Computed values

| Crystal | System | Theory | Remark | Lower limit of log10 of the uptake rate on Cu(111) over that on HfO2 (250 °C) | Lower limit of log10 of the uptake rate on Cu(111) over that on HfO2 (350 °C) | Upper limit of log10 of the uptake rate on Cu(111) over that on HfO2 (250 °C) | Upper limit of log10 of the uptake rate on Cu(111) over that on HfO2 (350 °C) |
|---|---|---|---|---|---|---|---|
| clean Cu(111) vs. amorphous HfO₂ with 6.7 OH/nm² | initial uptake of tetrakis(tert-butoxo)hafnium after the inhibitor bis(dimethylamino)dimethylsilane (100 Pa; a layer with a one-molecule gap in each cell wherever it stays), 10 Pa precursor partial pressure | transition-state theory on rev-vdW-DF2//r2SCAN+rVV10 (no better than guessing on published processes) | this method missed its lab check on sticking probabilities; first steps on ideal surfaces, not a film's selectivity; one patch of a glass that a learned potential made; the limits are for a further step that takes 1 s or no time; this approach missed its lab check on selectivity; uptake on HfO2 is rough | -2.3 | -3.2 | 0.6 | 1.1 |